HSE06 + spin-orbit coupling gives Ba<sub>3</sub>In<sub>2</sub>O<sub>5</sub>Te in P4/mmm an undoped thermopower at 300 K with ∇T along a of -194 μV K⁻¹, an undoped thermopower at 600 K with ∇T along a of -117 μV K⁻¹, an undoped thermopower at 900 K with ∇T along a of -85 μV K⁻¹, an intrinsic c-axis thermopower at 300 K of -795 μV K⁻¹, an intrinsic c-axis thermopower at 600 K of -456 μV K⁻¹ and an intrinsic c-axis thermopower at 900 K of -342 μV K⁻¹. r²SCAN + spin-orbit coupling predicts that n-type carriers in WSb<sub>2</sub>O<sub>6</sub> in P-1 has a S (300 K, doping 1e+18 cm⁻³) of -530 μV K⁻¹, a S (300 K, doping 1e+19 cm⁻³) of -332 μV K⁻¹, a S (300 K, doping 1e+20 cm⁻³) of -137 μV K⁻¹ and a S (300 K, doping 1e+21 cm⁻³) of -17 μV K⁻¹. r²SCAN predicts that icosahedral boron arsenide (B<sub>6</sub>As) (T/K = 600) has a frequency at 50% cumulative lattice thermal conductivity of 126 cm-1 and a frequency at 90% cumulative lattice thermal conductivity of 358 cm-1. r²SCAN + spin-orbit coupling gives Cu2SiTe2Se in Cmc21 (remark: The undoped crystal's own electrons and holes change the coefficient by 10 μV/K or more up to 10¹⁹ per cm³ at 600 K and up to 10²⁰ at 900 K, and the second set's often at heavier doping and lower temperature too. Those values, of which some even have their sign reversed, hang on the gap, and on giving electrons and holes the same relaxation time. r2SCAN usually makes a gap too narrow. HSE06 gives these bands a gap of 0.94 eV) a ratio of c-axis electrical conductivity to relaxation time at 300 K without doping of 0.00034 ×10¹⁸ per Ω m s, a ratio of c-axis electrical conductivity to relaxation time at 600 K without doping of 0.11 ×10¹⁸ per Ω m s and a ratio of c-axis electrical conductivity to relaxation time at 900 K without doping of 0.96 ×10¹⁸ per Ω m s.